Crystal & System & Theory & Remark & Result \\
\hline
dissociation of adsorbed BH$_{2}$Br into adsorbed BHBr and H on Mo(321) & - & r²SCAN+rVV10//rev-vdW-DF2 & the same calculation in rev-vdW-DF2 missed its lab check & activation barrier from the adsorbed reactant 0.59 eV; energy of the transition state relative to the gas-phase reactant -2.63 eV \\
dissociation of adsorbed CF$_{3}$C(O)O into adsorbed CF$_{2}$C(O)O and F on Ru(0001) & - & r²SCAN+rVV10//rev-vdW-DF2 & the same calculation in rev-vdW-DF2 missed its lab check & activation barrier from the adsorbed reactant 1.06 eV \\
CH_ads → C$_{ads}$ + H_ads on Rh(111) (C precoverage = 4.0 nm⁻²) & A = 1.01 nm² & r²SCAN+rVV10//rev-vdW-DF2 & the same calculation in rev-vdW-DF2 missed its lab check on clean surfaces' barriers; the slab's lower magnetic state isn't used & activation barrier from the adsorbed reactant 1.29 eV; reverse activation barrier from the separately adsorbed products 0.62 eV; energy of the transition state less that on the clean surface, both relative to the gas 0.65 eV \\